{"formula": "MgRu2Ge", "sg": "Fm-3m", "xc": "DFT (r2SCAN)", "net spin moment [μB/atom]": 0.00}